{"formula": "S substituting for Si at the (114)[1-10] symmetric tilt grain boundary in C11b MoSi2", "case": "substituting for Si 1.6 Å from the boundary plane, one solute atom per 0.81 nm²", "xc": "r2SCAN meta-GGA", "remark": "not checked against measurements", "E_seg vs. substitutional solute in bulk MoSi2 (E_seg < 0: segregation favored) [eV]": -0.74}